Formula, Symmetry, Theory, Remark, Result
V2Ti2HfN5, I4/mmm, DFT-r2SCAN, -, density of states within about 0.4 eV of the Fermi level 0.566 states/eV per atom
La2CoNiO5, P-1, DFT-r2SCAN, "doubtful: the cells may be in different spin or electronic states, so their differences needn't come from the stated change", energy of mixing from La2Ni2O5 and La2Co2O5 in the C2/c structure -2.221 meV/atom